r²SCAN gives Ni$_{3}$MnZrSc (R3m, #160) a number of electrons in occupied 3d states per Sc atom of 1.9, a Sc 3d-band center vs. E$_{F}$ (occupied states) of -2.19 eV, a number of electrons in occupied 4d states per Zr atom of 3.2, a Zr 4d-band center vs. E$_{F}$ (occupied states) of -2.41 eV, a number of electrons in occupied 3d states per Mn atom of 5.7 and a Mn 3d-band center vs. E$_{F}$ (occupied states) of -2.72 eV. r2SCAN+rVV10 shifted to the HSE06 gap gives C$_{12}$H$_{12}$O$_{6}$P$_{2}$Pb (C2/c, #15) an index of refraction at 589 nm for light polarized 12° from the c-axis of 1.73, an index of refraction along b at a wavelength of 589 nm of 1.80 and an index of refraction at 589 nm along a principal axis tilted 23° from a of 1.92.